First-principles data

When Ca3Ag2 (P4/mbm) is calculated with vdW-DF-cx, the D(E) averaged from about 0.2 eV below to about 0.2 eV above EF is 0.757 states/eV per atom.
We ran DFT-r2SCAN on the (110) surface of MnCu2Al Heusler alloy (Fm-3m) (t_film = 4.1 Å) and found that its net spin moment is 1.2 Bohr magnetons per atom.
When Ir5Co (P2/m) is calculated with PET-OMat-S (machine-learned potential), the V/N is 14 A^3/atom.
When a S substitutional on I (S_I) in CaI2 (R-3m) (1/24 substitution) is calculated with BEEF-vdW (remark: doubtful: differences from other cells or methods may come from unequal k-meshes, smearings or other settings), the max. atomic spin moment ms is 0.438 μ_B.
We ran DFT (LDA) on a neutral Si-on-Sn antisite (next to 4 Si) in Sn2Ge3Si7 (Pm) (24-atom cell) and found that its calculated largest spacing between adjacent energy levels near the Fermi level is 0.299 eV and its calculated electronic gap between occupied and empty levels is 0.299 eV.
We ran PBEsol+DMFT on a Mn substitutional on Co (Mn_Co) in Rb2CoSe2 (Ibam) (1/6 substitution) (remark: not the ground state) and found that its long-time d-shell moment in the paramagnet (maximum over sites) is 4.765 μ_B and its maximum equal-time d-shell moment is 4.789 μ_B.
We ran DFT-HSE06 on the (100) surface of CaMn2NP (Cmcm) (t_film = 3.6 Å) and found that its calculated bandgap is 0.0 eV.
We ran DFT (LDA) on a neutral O interstitial in YTiNO2 (I212121) (40-atom cell, from the pure elements) (remark: doubtful: it includes the strain energy of another functional's geometry) and found that its formation enthalpy is 0.1 eV.